Computed values

| formula | space group | case | method | remark | result |
|---|---|---|---|---|---|
| CoSi | P213 | free-standing 3.07 nm thick (100) film, 56 atomic layers, both faces Co/Si-terminated and cut 1.32 Å above the next Co/Si layer, 300 K, current along the less conductive in-plane <100> axis, by projection on atomic spheres | r²SCAN | magnetic here, unlike the bulk, perhaps spuriously; functionals differ widely on its moments | relative contribution of atomic layer 19 from the top (cobalt) to the ballistic conductance 1.5 %; relative contribution of atomic layer 20 from the top (silicon) to the ballistic conductance 0.1 %; relative contribution of atomic layer 21 from the top (silicon) to the ballistic conductance 0.1 %; relative contribution of atomic layer 22 from the top (cobalt) to the ballistic conductance 1.4 %; relative contribution of atomic layer 23 from the top (cobalt) to the ballistic conductance 1.4 %; relative contribution of atomic layer 24 from the top (silicon) to the ballistic conductance 0.1 % |
| copper | Fm-3m | free-standing (111) nanofilm (thickness 3.1 nm), 15 layers of atoms, upper face decorated with ordered oxygen adatoms (9 nm⁻²), J ∥ [10-1], T = 300 K, decomposed by projected weight in spheres around the atoms | r²SCAN | magnetic here, unlike the bulk, perhaps spuriously; functionals differ widely on its moments | G_layer/G_total (ballistic, layer 6 from the top) 6.7 %; G_layer/G_total (ballistic, layer 7 from the top) 6.6 %; G_layer/G_total (ballistic, layer 8 from the top) 6.7 %; G_layer/G_total (ballistic, layer 9 from the top) 6.7 %; G_layer/G_total (ballistic, layer 10 from the top) 6.6 %; G_layer/G_total (ballistic, layer 11 from the top) 6.7 % |
| Al2Sc | Fd-3m | free-standing (111) nanofilm (thickness 2.4 nm), 21-atomic-layer slab, Al-terminated on both sides, unrelaxed spacing of 1.64 Å to the subsurface Sc layer, T = 300 K, transport along [10-1], projected onto atomic spheres | r²SCAN | - | relative contribution of atomic layer 7 from the top (aluminum) to the ballistic conductance 0.8 %; relative contribution of atomic layer 8 from the top (scandium) to the ballistic conductance 8.4 %; relative contribution of atomic layer 9 from the top (aluminum) to the ballistic conductance 2.1 %; relative contribution of atomic layer 10 from the top (scandium) to the ballistic conductance 8.4 %; relative contribution of atomic layer 11 from the top (aluminum) to the ballistic conductance 0.7 % |
| cobalt | P6_3/mmc | free-standing (11-20) nanofilm (thickness 1.84 nm), 15-layer slab at 300 K, current in the [0001] direction, from site projections within atomic spheres | GGA-PBEsol | a lower magnetic state may have been missed | G_layer/G_total (ballistic, layer 1 from the top) 5.8 %; G_layer/G_total (ballistic, layer 2 from the top) 5.9 %; G_layer/G_total (ballistic, layer 3 from the top) 6.8 %; G_layer/G_total (ballistic, layer 4 from the top) 6.7 %; G_layer/G_total (ballistic, layer 5 from the top) 6.8 %; G_layer/G_total (ballistic, layer 6 from the top) 7.3 % |
| OsAl | Pm-3m | unsupported Ø 0.83 nm nanowire with [100] axial orientation, made, 12 atoms/cell, cell formula Al6Os6, 300 K, I ∥ wire axis, site-projected within atomic spheres | r²SCAN | magnetic here, unlike the bulk, perhaps spuriously; functionals differ widely on its moments; its moments gain little, and may vanish with more k-points | fraction of the ballistic conductance carried by undercoordinated atoms 77.0 % |
| copper dialuminide | I4/mcm | free-standing (101) nanofilm (thickness 1.12 nm), 18 atomic layers, Al termination top and bottom, bulk-truncated d12(Al–Cu) = 0.34 Å, ordered F adatoms (4.3 nm⁻²) on the top face only, 300 K, I ∥ [1-1-1], site-projected within atomic spheres | r²SCAN | - | relative contribution of atomic layer 6 from the top (aluminum) to the ballistic conductance 4.0 %; relative contribution of atomic layer 7 from the top (aluminum) to the ballistic conductance 3.6 %; relative contribution of atomic layer 8 from the top (copper) to the ballistic conductance 10.7 %; relative contribution of atomic layer 9 from the top (aluminum) to the ballistic conductance 4.6 %; relative contribution of atomic layer 10 from the top (aluminum) to the ballistic conductance 4.3 %; relative contribution of atomic layer 11 from the top (copper) to the ballistic conductance 10.2 % |
| IrSi | Pnma | free-standing 0.86 nm diameter [001] nanowire, 26 atoms per repeat, as Ir13Si13, 300 K, current along the wire, by projection on atomic spheres | r²SCAN | - | fraction of the ballistic conductance carried by undercoordinated atoms 86.0 % |
| vanadium disilicide | P6_222 | free-standing (10-11) nanofilm (thickness 0.74 nm), 16-layer slab, Si-terminated on both sides, outermost Si–Si interlayer spacing 0.60 Å before relaxation, transport along [1-210] at 300 K, projected onto atomic spheres | r²SCAN | magnetic here, unlike the bulk, perhaps spuriously; functionals differ widely on its moments | relative contribution of atomic layer 1 from the top (silicon) to the ballistic conductance 1.5 %; relative contribution of atomic layer 2 from the top (silicon) to the ballistic conductance 1.8 %; relative contribution of atomic layer 3 from the top (silicon) to the ballistic conductance 2.2 %; G_layer/G_total (ballistic, layer 4 from the top, V/Si) 15.0 %; relative contribution of atomic layer 5 from the top (vanadium) to the ballistic conductance 14.7 %; G_layer/G_total (ballistic, layer 6 from the top, V/Si) 15.4 % |
| ScAl | Pm-3m | free-standing (110) nanofilm (thickness 1.43 nm), 6-layer slab at 300 K, current in the [001] direction, from site projections within atomic spheres | r²SCAN | - | G_layer/G_total (ballistic, layer 1 from the top, Al/Sc) 19.8 %; G_layer/G_total (ballistic, layer 2 from the top, Al/Sc) 18.1 %; G_layer/G_total (ballistic, layer 3 from the top, Al/Sc) 12.0 %; G_layer/G_total (ballistic, layer 4 from the top, Al/Sc) 12.0 %; G_layer/G_total (ballistic, layer 5 from the top, Al/Sc) 18.1 %; G_layer/G_total (ballistic, layer 6 from the top, Al/Sc) 19.9 % |
| NbP | I41md | free-standing 1.09 nm thick (112) film, 10 atomic layers, unlike faces with the top one Nb-terminated, with 3.4 N atoms/nm² adsorbed in an ordered layer on the top face, 300 K, current along [1-10], by projection on atomic spheres | r²SCAN | magnetic here, unlike the bulk, perhaps spuriously; functionals differ widely on its moments | relative contribution of atomic layer 6 from the top (phosphorus) to the ballistic conductance 0.7 %; relative contribution of atomic layer 7 from the top (niobium) to the ballistic conductance 10.8 %; relative contribution of atomic layer 8 from the top (phosphorus) to the ballistic conductance 0.8 %; relative contribution of atomic layer 9 from the top (niobium) to the ballistic conductance 35.1 %; relative contribution of atomic layer 10 from the top (phosphorus) to the ballistic conductance 2.1 % |
| NbSi2 | P6222 | free-standing 1.62 nm thick (10-10) film, 23 atomic layers, both faces Si-terminated and cut 0.66 Å above the next Si layer, 300 K, current along [1-210], by projection on atomic spheres | r²SCAN | - | relative contribution of atomic layer 7 from the top (silicon) to the ballistic conductance 1.0 %; relative contribution of atomic layer 8 from the top (silicon) to the ballistic conductance 0.8 %; relative contribution of atomic layer 9 from the top (niobium) to the ballistic conductance 13.4 %; relative contribution of atomic layer 10 from the top (silicon) to the ballistic conductance 0.6 %; relative contribution of atomic layer 11 from the top (silicon) to the ballistic conductance 1.0 %; relative contribution of atomic layer 12 from the top (niobium) to the ballistic conductance 8.8 % |
| tantalum nitride | P-6m2 | free-standing (10-10) nanofilm (thickness 3.05 nm), 24 at. layers, dissimilar faces, top Ta-term., T = 300 K, I ∥ [0001], atomic-sphere-projected | r²SCAN | - | relative contribution of atomic layer 1 from the top (tantalum) to the ballistic conductance 47.9 %; relative contribution of atomic layer 2 from the top (nitrogen) to the ballistic conductance 3.7 %; relative contribution of atomic layer 3 from the top (tantalum) to the ballistic conductance 5.4 %; relative contribution of atomic layer 4 from the top (nitrogen) to the ballistic conductance 0.7 %; relative contribution of atomic layer 5 from the top (tantalum) to the ballistic conductance 4.3 %; relative contribution of atomic layer 6 from the top (nitrogen) to the ballistic conductance 0.4 % |
| nickel | Fm-3m | unsupported Ø 0.73 nm nanowire with [100] axial orientation, made, resolved by projection on spheres around the atoms, axial current, 300 K, 14 atoms in the 1D unit cell | GGA-PBEsol | a lower magnetic state may have been missed | fraction of the ballistic conductance carried by undercoordinated atoms 89.0 % |
| ditantalum silicide | I4/mcm | unsupported Ø 0.83 nm nanowire with [100] axial orientation, made, 21 atoms/cell, cell formula Ta14Si7, 300 K, I ∥ wire axis, site-projected within atomic spheres | r²SCAN | magnetic here, unlike the bulk, perhaps spuriously; functionals differ widely on its moments; another spin state competes; another spin state is nearly tied, and may conduct very differently | fraction of the ballistic conductance carried by undercoordinated atoms 85.0 % |